First-principles data

According to r2SCAN+rVV10, the (010) surface of CsTmZnTe3 (Cmcm) (ending in half a plane of Cs over half a plane of Cs and 2 Te) (remark: 4f levels left out) has a computed gap at face of 1.72 eV.
According to DFT-r2SCAN, antiferroelectric NaCN(101) surface (Pmmn, No. 59) (CN-terminated, with Na beneath) has a computed gap at face of 5.51 eV.
According to DFT-r2SCAN, a (021)-oriented surface of zinc platinum oxide (ZnPt3O6) (Cmmm, No. 65) (terminated by 2 O, with O beneath) has a computed gap at face of 0.00 eV.
At the DFT-r2SCAN level, a (101)-oriented surface of barium tungsten oxide (Ba2WO5) (Pnma, No. 62) (terminated by 2 O, with Ba beneath) shows a computed gap at face of 3.09 eV.
According to DFT-r2SCAN, the (001) surface of perovskite CuSeO3 (Pnma) (ending in O over 2 O) has a computed gap at face of 0.97 eV.
According to r2SCAN+U, a (10-14)-oriented surface of iron aluminum fluoride (FeAlF6) (R-3, No. 148) (F-terminated, with F and FeAlF2 beneath) has a computed gap at face of 2.63 eV.
At the DFT-r2SCAN level, a (001)-oriented surface of AlSiO3(OH) (P21/c, No. 14) (O-terminated, with SiH beneath) shows a computed gap at face of 4.91 eV.
According to DFT-r2SCAN, a (001)-oriented surface of copper magnesium vanadium oxide (Cu2MgV2O8) (P21/c, No. 14) (O-terminated, with Mg beneath) has a computed gap at face of 1.24 eV.